ωB97M-V/SMD//B3LYP-D4 with no outer waters gives the aqueous species VO(C2H3O2)(H2O)4⁺ (distorted octahedral, doublet, ligand bound by 1 carboxyl O; ligand, in any protonation state: acetate) an intrinsic atomic orbital partial charge on vanadium of 1.43 e, an intrinsic atomic orbital (IAO) charge of the acetato ligand of -0.55 e, a mean IAO charge of the aqua ligands of 0.15 e, an O(oxo) IAO charge of -0.49 e, a net atomic charge of the most positive H from IAO population analysis of 0.449 e and a spin population on V of 1.14.